Crystal, Case, Functional, Remark, Result
gas-phase ion-pair dissociation e⁻ + IrO3 → IrO2⁺ + O⁻ + e⁻, -, r2SCAN-D4//ωB97X-D3(BJ), not checked against measurements; the double hybrid and the other functionals disagree, 0 K thermochemical threshold energy 13.96 eV
neutral Ga atom interacting with a neutral Ru atom in vacuum, "lowest electronic state found, unrestricted calculation", scalar-relativistic r2SCAN, -, total spin squared ⟨S²⟩ at an interatomic distance of 0.3 Å 0.75; total spin squared ⟨S²⟩ at an interatomic distance of 0.35 Å 3.76; total spin squared ⟨S²⟩ at an interatomic distance of 0.4 Å 3.76; total spin squared ⟨S²⟩ at an interatomic distance of 0.45 Å 3.76; total spin squared ⟨S²⟩ at an interatomic distance of 0.5 Å 0.75; total spin squared ⟨S²⟩ at an interatomic distance of 0.6 Å 0.75
polar o-HfO2 with 6.25% of the cations replaced by Ti, "(111) epitaxial film, -3% biaxial strain, alloy modeled by one Hf30Ti2O64 SQS, polarization reversal of 32 formula units along the lowest path found without constraints", r2SCAN+rVV10, not checked against measurements; the path passes a structure below both polar states, barrier height for polarization switching 16.7 meV per formula unit
Si4O5N2 glass, "one Kr atom, bottleneck geometry for a single cell: centre to nearest atom of the empty glass 1.96 Å, ring composition 6 Si, 1 N and 5 O, shortest guest–glass separation Kr···O 2.61 Å", transition-state theory on r2SCAN+rVV10, not checked against measurements; a learned potential made the glass; uncertain by an order of magnitude or more; a real film may be far more permeable, "log10(P in mol/m/s/Pa) for the given cell, dilute-gas regime, 25 °C -65.8; log10(P in mol/m/s/Pa) for the given cell, dilute-gas regime, 200 °C -46.7; log10(P in mol/m/s/Pa) for the given cell, dilute-gas regime, 400 °C -37.0; log10(P in mol/m/s/Pa) for the given cell, dilute-gas regime, 900 °C -27.2"
pristine Co(0001), "ordered monolayer of the carboxylic acid C9H18O2 (R-COOH → RCOO* + ½ H2, R = octyl), 1-molecule cell, 4.76 molecules/nm²", r2SCAN+rVV10 on rev-vdW-DF2 geometries, not checked against measurements; uncertain by about 0.2 μB, adsorption-induced change in the spin magnetic moment of the ferromagnetic slab 0.2 μB per molecule
Cl at the Σ11 (113)[1-10] symmetric tilt grain boundary in fcc Rh, "substituting for Rh, 2.78 solute atoms per nm²", DFT-r2SCAN, -, "nearest-neighbour Cl–Rh spacing (minimum) 2.34 Å; net Bader charge of the Cl solute atom -0.41 e; grain boundary expansion relative to the clean boundary, measured along the boundary normal 0.07 Å"
gas-phase dissociative electron attachment e⁻ + AsMe → As + CH3⁻, -, CCSD(T)//ωB97X-D3(BJ), not checked against measurements, 0 K thermochemical threshold energy 2.20 eV
gas-phase dissociative ionization e⁻ + BBr3(NCMe) → BBr3⁺ + MeCN + 2 e⁻, NCMe: acetonitrile, CCSD(T)//ωB97X-D3(BJ), not checked against measurements, 0 K thermochemical threshold energy 10.91 eV